First-principles data

## reaction ZrHF(g) + e⁻ → ZrH⁺(g) + F⁻(g) + e⁻
ωB97M-V//ωB97X-D3(BJ) results
remark: not checked against measurements
thermodynamic threshold (T = 0 K): 9.88 eV

## the gas-phase dissociative electron attachment e⁻ + HfCp(NMe2)3 → HfCp(NMe2)2 + NMe2⁻
r2SCAN-D4//ωB97X-D3(BJ) results
remark: not checked against measurements
thermodynamic threshold (T = 0 K): 3.25 eV

## gas-phase ion-pair formation e⁻ + MoO(OEt) → MoO⁻ + OEt⁺ (rearranged) + e⁻
r2SCAN-D4//ωB97X-D3(BJ) results
remark: not checked against measurements; a ground state's spin is unsure
thermodynamic threshold (T = 0 K): 9.91 eV

## dissociative electron capture by ZrS to give Zr + S⁻ in the gas phase
B2GP-PLYP-D3(BJ)//ωB97X-D3(BJ) results
remark: not checked against measurements; a ground state's spin is unsure; an atom's spin-orbit lowering may be too small
thermodynamic threshold (T = 0 K): 3.65 eV

## gas-phase dissociative electron attachment e⁻ + InEtCl → InEt⁻ + Cl
r2SCAN-D4//ωB97X-D3(BJ) results
remark: not checked against measurements
thermodynamic threshold (T = 0 K): 2.77 eV

## gas-phase electron-impact dissociative ionization Sc(SiH3)3 + e⁻ → SiH3⁺ + Sc(SiH3)2 + 2e⁻
r2SCAN-D4//ωB97X-D3(BJ) results
remark: not checked against measurements; an electronic state is unsure
thermodynamic threshold (T = 0 K): 10.52 eV

## the gas-phase dissociative ionization e⁻ + WO2Br → WO2 + Br⁺ + 2 e⁻
ωB97M-V//ωB97X-D3(BJ) results
remark: not checked against measurements; spin-contaminated
thermodynamic threshold (T = 0 K): 15.83 eV

## gas-phase ion-pair formation e⁻ + PH2(SiMe3) → PH(SiMe3)⁺ (rearranged) + H⁻ + e⁻
B2GP-PLYP-D3(BJ)//ωB97X-D3(BJ) results
remark: not checked against measurements
thermodynamic threshold (T = 0 K): 10.06 eV

## gas-phase dissociative ionization e⁻ + Ti(vinyl)Cl3 → TiCl3⁺ + C2H3 + 2 e⁻
CCSD(T)//ωB97X-D3(BJ) results
remark: not checked against measurements; some of this molecule's thresholds have a large triples correction
thermodynamic threshold (T = 0 K): 11.58 eV

## appearance of Cl⁺ from gaseous GeCl3Br under electron impact (co-products: GeCl2Br + 2 e⁻)
PBE0-D3(BJ)//ωB97X-D3(BJ) results
remark: not checked against measurements
thermodynamic threshold (T = 0 K): 16.64 eV

## reaction BrO2(g) + e⁻ → BrO(g) + O⁻(g)
ωB97M-V//ωB97X-D3(BJ) results
remark: not checked against measurements
thermodynamic threshold (T = 0 K): 0.43 eV

## gas-phase dissociative ionization e⁻ + WO2Me2 → WO2Me⁺ + CH3 + 2 e⁻
B2GP-PLYP-D3(BJ)//ωB97X-D3(BJ) results
remark: not checked against measurements
thermodynamic threshold (T = 0 K): 11.95 eV